## Fe6GaSi in P4/mmm, No. 123, point defect Os_Fe (site 2 of 3), with 4.17% osmium
DFT-r2SCAN results
density of states within about 0.4 eV of the Fermi energy: 0.725 states/eV per atom
spin polarization near the Fermi level: -40.85 %
total spin magnetic moment of the cell: 52.43 Bohr magnetons
max. atomic spin moment ms: 2.616 Bohr magnetons

## HfZrNi4 in F-43m, No. 216
MS-B86bl results
density of states within about 0.4 eV of the Fermi energy: 0.842 states/eV per atom

## (11-20)-oriented PtCu2Al2 surface in P3m1, No. 156, 4.1-Å-thick slab
r²SCAN+SOC results
remark: doubtful
density of states within about 0.2 eV of the Fermi energy: 0.553 states/eV per atom

## (101)-oriented Ra2TeF2 surface in I4/mmm, No. 139, 8.5-Å-thick slab
DFT-r2SCAN results
specific surface energy: 0.49 J m-2

## Ag2In2SeTe3 in C2, I substituting for Te (site 1 of 2), 8.33% I
DFT-HSE06 results
calculated largest energy gap near the Fermi level: 0.821 eV
calculated E_LUMO − E_HOMO: 0.000 eV

## HfTi2C2N in P3m1, (11-20) surface, 7.8 Å film
PET-OMat-S (machine-learned potential) results
specific surface energy: 3.12 J m-2

## Ti4Co5Ir3 in Pm, No. 6
MACE-MPA-0 (machine-learned potential) results
remark: doubtful: it relaxed to a cell whose proportions differ from the given one's by over 8%
cell volume per atom: 13.2 Å3/atom

## Lu5ScRu4Al2 in I4/mmm, No. 139
OFR2 results
density of states within about 0.4 eV of the Fermi energy: 0.543 states/eV per atom